{"formula": "Ra2YInO5", "sg": "Ima2", "xc": "r²SCAN", "volume [Å³/atom]": 18.7}
{"formula": "tetragonal MnZnF4", "sg": "I41md", "case": "element: Mn", "xc": "r2SCAN+U+V (U and V by linear response)", "largest moment of an atom by r2SCAN+U+V [μB]": 4.25}